First-principles data

initially bare Al(111), then modified (added O: 21.8 per nm²), recoil ejection of AlO from the surface, kick along the outward normal to the group AlO as a whole with ligands that it shared with its neighbours, which has 4 Al-Al, 3 Al-O and 2 O-Al bonds to the surface and whose Al lies 0.66 Å below the highest atom, 0.83 nm² cell at 0 K, one trajectory after a recoil of 15.28 eV | r²SCAN molecular dynamics | pull-back force on AlO at 66.61 fs 1.48 eV/Å | pull-back force on AlO at 83.74 fs 0.70 eV/Å | pull-back force on AlO at 102.73 fs 0.37 eV/Å